Calculated properties

harmonic transition-state theory on optB88-vdW//rev-vdW-DF2 gives the reaction SiHSiH* → 2 SiH* on Ru(10-15) (remark: the same calculation in rev-vdW-DF2 missed its lab check on barriers; an adsorbate has partly split) a log10 kf(200 °C) in s⁻¹ of 4.8, a log10 kf(300 °C) in s⁻¹ of 6.3 and a log10 kf(400 °C) in s⁻¹ of 7.3.